- Pd₇Y (Fm3̄m): HSE06 hybrid DFT K_0 147 GPa
- Pt₃Se₄S₂ (C2/m): rVV10 K_0 52 GPa
- CoPtW2P4 (P-3m1): DFT (PBEsol) K_0 234 GPa
- ScZrZn2 (Fm-3m): DFT (PBEsol) K_0 100 GPa
- KCsSe (R3̄m): PET-OMat-S (machine-learned potential) K_0 12 GPa
- CaBaSi (Pnma): DFT (PBEsol) K_0 34 GPa
- MgCaS₂ (Cmcm): PET-OMat-S (machine-learned potential) (remark: doubtful: the cell is unstable against strain in DFT) K_0 53 GPa
- Ga₂AgAu₂ (P3̄m1): HISS (remark: doubtful: it relaxed to a cell whose proportions differ from the given one's by over 8%) K_0 89 GPa